DFT results

Q: What does HSE06 ΔSCF on r2SCAN+rVV10 geometries give for a C atom (in C4H12NSi; bonded to 2 H, N and C; one of 2 alike) of the adsorbed product of the step O-H* + SiH2(NEt2)2 → O-SiH2(NEt2)* + HNEt2 on α-cristobalite SiO2 (101) with silanol number α_OH = 4.9 nm⁻² (single silanols) (at a coverage of 0.61/nm²) (remark: not checked against measurements; the product may have lower forms)?
A: The core-level C 1s binding-energy shift (relative to C bonded to 2 H, N and C in gaseous SiH2(NEt2)2) is 0.09 eV.

Q: What does r2SCAN give for a recoiling N atom in trisilicon tetranitride (β-Si3N4 structure, PKA off the threefold axes with 3 Si neighbors, 182-atom supercell, 0 K, recoil direction ~3° from [-1010] and 55° from the direction to a bonded neighbor, impact parameter 0.5 Å with the N atom 4.1 Å ahead, single trajectory, PKA energy 17.2 eV) (remark: not checked against measurements)?
A: The stored energy of the relaxed damage is 10.36 eV.

Q: What does HSE06 give for a substitutional copper impurity at the silicon site in disilicon dinitride oxide in Cmc2_1 (charge -1, spin 1, about C1 symmetry, nucleus: O with 1 Si at 1.59 Å and 1 Cu at 1.82 Å, 1.82 Å from the atom with the most spin)?
A: The p-projected spin magnetization within the atom's PAW sphere is 0.102 electrons.

Q: What does HSE06 on r2SCAN geometries give for bulk Ge (Fd-3m) containing In_Ge defects at a site fraction of 1.85% (8.1×10²⁰ cm⁻³) (periodic charge-neutral doping, pristine r2SCAN lattice constants, SOC not included, using the L-valley conduction band edge) (remark: this method missed its lab check)?
A: The optical bandgap increase with E_F lowered rigidly in the undoped host bands to give the same hole count is 0.669 eV, the rigid-band m*_opt of the dopant-free host at matched hole concentration is 0.296 m₀ and the unscreened plasmon energy of the undoped host at matched hole density in the rigid-band approximation (RBA) is 1.94 eV.